{"formula": "monoclinic Mn2VS6", "sg": "C2/m", "xc": "r2SCAN+rVV10", "EFG tensor eigenvalue Vzz for Mn [×10²¹ V/m²]": -1.67, "asymmetry parameter of the electric field gradient at Mn": 0.84, "abs(CQ) for Mn [MHz]": 13.3, "position of the highest-frequency peak in the manganese NQR spectrum [MHz]": 3.61, "EFG tensor eigenvalue Vzz for V [×10²¹ V/m²]": -3.00, "asymmetry parameter of the electric field gradient at V": 0.81}
{"formula": "hexagonal KLaO2", "sg": "P6_3/mmc", "xc": "DFT (r2SCAN)", "conduction-band effective mass [m0]": 1.00}
{"formula": "monoclinic K2SmBiSe4", "sg": "P2/m", "xc": "hybrid DFT (HSE06)", "remark": "4f levels left out", "calculated min. direct gap [eV]": 2.56}
{"formula": "monoclinic Mg2Pd8Sb", "sg": "C2/m", "xc": "DFT (r2SCAN)", "unscreened free-carrier plasma energy ħω_p [eV]": 4.35, "smallest eigenvalue of the unscreened plasma frequency tensor [eV]": 3.70, "−ε1/ε2 at 633 nm": 0.41, "solar absorptance of an opaque sample [%]": 36, "daylight transmittance of a 10 nm film [%]": 28, "spectral extent of optical hyperbolicity [eV]": 0.00}
{"formula": "hexagonal Hf2RhAl3", "sg": "P6_3/mmc", "xc": "DFT (r2SCAN)", "real dielectric function ε1(633 nm)": 1.3, "dielectric loss factor ε″ at 633 nm wavelength": 21}
{"formula": "triclinic GdMoO4Br", "sg": "P-1", "xc": "DFT (r2SCAN)", "Curie point temperature [K]": 0.66, "mean-field estimate of the ordering temperature [K]": 1.6, "Curie–Weiss temperature [K]": -1.0, "magnon bandwidth [meV]": 0.19}
{"formula": "La3SiTe2", "sg": "Immm", "xc": "r2SCAN+rVV10", "EFG tensor eigenvalue Vzz for Si [×10²¹ V/m²]": 1.45, "asymmetry parameter of the electric field gradient at Si": 0.56, "EFG tensor eigenvalue Vzz for Te [×10²¹ V/m²]": -3.86, "asymmetry parameter of the electric field gradient at Te": 0.15}
{"formula": "La2MgFeO6", "sg": "C2/m", "xc": "r2SCAN+U", "conduction-band density-of-states effective mass [m0]": 22, "effective DOS Nc (T = 300 K) [cm^-3]": 2.6e+21, "E(next same-spin CB) − E(lowest CB) [eV]": 1.00, "hole eff. mass [m0]": 6.4, "hole density-of-states effective mass [m0]": 11, "NV (300 K) [cm^-3]": 9.5e+20}